Simulation summary

At the r2SCAN+rVV10 level, Ba2NiTiO5 (space group Pmmm) shows a V/N of 13 Å³ per atom.

At the r2SCAN+rVV10 level, Hg2SnCl6 (space group R-3, No. 148) shows a V/N of 27 Å³ per atom.